Computed values

Compound & System & Method & Remark & Result \\
\hline
gaseous GaF3 & name: gallium trifluoride & binary-encounter-Bethe (BEB) theory on G0W0 levels//ωB97X-D3(BJ) & this method missed its lab check & peak electron-impact total ionization cross section (TICS) 6.24 Å² \\
gaseous AlH2(SMe) & name: dihydrido(methanethiolato)aluminium & binary-encounter-Bethe (BEB) theory on Hartree-Fock orbitals with an ωB97M-V threshold & this method missed its lab check & peak electron-impact total ionization cross section (TICS) 10.5 Å² \\
gaseous SnF(NH2)2 & name: diamidofluorotin & binary-encounter-Bethe (BEB) theory on G0W0 levels//ωB97X-D3(BJ) & this method missed its lab check & peak electron-impact total ionization cross section (TICS) 10.6 Å² \\
gaseous SnO(OH)2 & name: dihydroxooxotin & binary-encounter-Bethe (BEB) theory on Hartree-Fock orbitals with an ωB97M-V threshold & this method missed its lab check & peak electron-impact total ionization cross section (TICS) 8.22 Å² \\
gaseous MgMe(OH) & name: hydroxo(methyl)magnesium & binary-encounter-Bethe (BEB) theory on Hartree-Fock orbitals with an ωB97M-V threshold & this method missed its lab check & peak electron-impact total ionization cross section (TICS) 7.64 Å² \\
gaseous RuEt(CO) & name: carbonyl(ethyl)ruthenium & binary-encounter-Bethe (BEB) theory on G0W0 levels//ωB97X-D3(BJ) & not checked against measurements & peak electron-impact total ionization cross section (TICS) 17.2 Å²; electron energy at which the ionization cross section peaks 73 eV \\
gaseous SnH(OMe)2 & name: hydridodimethoxotin & binary-encounter-Bethe (BEB) theory on Hartree-Fock orbitals with an ωB97M-V threshold & this method missed its lab check & peak electron-impact total ionization cross section (TICS) 12.4 Å² \\
gaseous Se(SiMe3)2 & name: bis(trimethylsilyl)selenium & binary-encounter-Bethe (BEB) theory on Hartree-Fock orbitals with an ωB97M-V threshold & this method missed its lab check & peak electron-impact total ionization cross section (TICS) 28.0 Å² \\